Q: What does r²SCAN+U give for NaNi2RuO6 (R3)?
A: The hole effective mass m_h* in the (001) plane is 8.2 mₑ and the m_h* along c is 12 mₑ.